[rev-vdW-DF2] elementary step cyclo[C(CH2CH3)CH2CH2CH2CH]* → cyclo[C(CH2CH3)CH2CH2CHCH]* + H* on the Ni(111) surface (remark: not checked against measurements): reaction energy at infinite separation of the adsorbed species = -0.29 eV
[r²SCAN+rVV10//rev-vdW-DF2] Al(C2H5)2(EtCp) adsorbed on Al/Ni-terminated NiAl(110) (remark: the same calculation in rev-vdW-DF2 missed its lab check on binding energies; a bond is so stretched that an adsorbate may be little more than its pieces; some starts fell apart, so it may be short-lived): adsorption Gibbs free energy ΔG_ads(T, p) at T = 200 °C and p = 10 Pa, harmonic approximation = -0.23 eV, adsorption Gibbs free energy ΔG_ads(T, p) at T = 300 °C and p = 10 Pa, harmonic approximation = 0.08 eV, adsorption Gibbs free energy ΔG_ads(T, p) at T = 400 °C and p = 10 Pa, harmonic approximation = 0.38 eV
[r²SCAN] Si (Fd-3m), ordered alloy with Pb on 1 of 16 Si sites, neutral Si15Pb cell of symmetry F-43m, in tension along [111], other stresses relaxed (remark: on a k-mesh that may miss the band edges): theoretical band gap at 0% tensile strain (highest occupied to lowest unoccupied level, zero if the solute adds carriers) = 0.23 eV, theoretical band gap at 1% tensile strain (highest occupied to lowest unoccupied level, zero if the solute adds carriers) = 0.20 eV, theoretical band gap at 2.5% tensile strain (highest occupied to lowest unoccupied level, zero if the solute adds carriers) = 0.15 eV, theoretical band gap at 5% tensile strain (highest occupied to lowest unoccupied level, zero if the solute adds carriers) = 0.00 eV, theoretical band gap at 7.5% tensile strain (highest occupied to lowest unoccupied level, zero if the solute adds carriers) = 0.00 eV, theoretical band gap at 10% tensile strain (highest occupied to lowest unoccupied level, zero if the solute adds carriers) = 0.00 eV
[ωB97M-V//r²SCAN+rVV10] β-Si3N4(0001) with 6.0 surface NH2 and 6.0 surface NH species per square nanometre, reaction N-H* + SiMe3(NEt2) → N-SiMe3* + HNEt2 (first ligand exchange), 1.50 nm² surface cell (remark: not checked against measurements): adsorption energy of the reactant before it reacts (negative values mean binding) = -0.68 eV, reaction energy from separated reactants to separated products = -0.44 eV
[PBEsol] indium-doped wurtzite Al0.75Sc0.25N (12.5% of cation sites), zero pressure, one Al30Sc12In6N48 SQS (remark: the same calculation in r2SCAN+rVV10 missed its lab check): optical dielectric constant normal to the c-axis = 5.49, optical dielectric constant along the c-axis = 5.78
[RPBE] Al3Sc (L12, Cu3Au structure type), Σ5 (310)[001] symmetric tilt GB, Al on Sc site, antisite coverage of 1 atom per 1.06 nm² (remark: not checked against measurements): E_seg at the most stable segregation site, relative to a substitutional site in bulk Al3Sc (negative if bound) = -0.78 eV
[LDA on r²SCAN+rVV10 geometries] wurtzite AlN(0001) film sandwiched between O-terminated IrO2(100) electrodes under short-circuit conditions, 8-cation-layer single-domain film, rutile-type IrO2 coherently strained to it (remark: the same calculation in HSE06 missed its lab check; an electrode reconstructed; an interface reacted): Φn (P pointing away from the interface) = 3.11 eV, electron barrier height for polarization directed toward the interface = 2.87 eV, hole Schottky barrier height with polarization pointing away from the interface = 1.20 eV, EF − EV at the interface that the polarisation points towards = 1.44 eV
[RPBE on rescaled r²SCAN geometries] Cu (Fm-3m), Mg-S pair (Mg on Cu's site and S on Cu's site), 108-site supercell (remark: not checked against measurements; only an order of magnitude, with no vibrational entropy): log10 of the equilibrium association constant K = [XY]/([X][Y]) in dilute solution at 100 °C (pair and free-solute concentrations per host atom) = 3.5, log10 of the equilibrium association constant K = [XY]/([X][Y]) in dilute solution at 400 °C (pair and free-solute concentrations per host atom) = 2.5